Calculated properties

crystal  space group  system  measured  method  remark  theoretical Eg [eV]
(10-10)-oriented 2H-copper(I) aluminate surface  -  7.4 Å thick film  -  N12-SX  -  2.80
Ni₆MgAs₃P  No. 187  -  -  r²SCAN  -  0.00
(100)-oriented Pd₆Pt₂V surface  No. 69  5.8 Å thick film  -  HSE06  -  0.00
Ru2Si  C2/m  (001) surface, 21.7 Å film  -  HSE06  -  0.00
Ta₂CN  No. 36  -  -  r2SCAN+rVV10  -  0.00
(110)-oriented CuPt₂Ti surface  No. 123  4.6 Å thick film  -  HSE06  -  0.00
Zr3Co4Ge4  Immm  -  -  HISS  -  0.00
(010)-oriented Pt₂KRbO₄ surface  No. 38  7.1 Å thick film  -  r²SCAN  -  0.00
TiGaAl  I41/amd  (001) surface, 12.0 Å film  -  HSE06  -  0.00
dinickel silicide (Ni₂Si)  No. 139  -  Ni2Si (Pnma): band gap 0 eV (metallic, no gap)  HSE06  -  0.00
(111)-oriented Co₈N surface  No. 225  8.2 Å thick film  -  HSE06  -  0.00
bismuth orthovanadate (BiVO₄)  No. 60  -  -  r2SCAN+rVV10  doubtful: the k-points may have missed a band edge, or a crossing of bands  2.76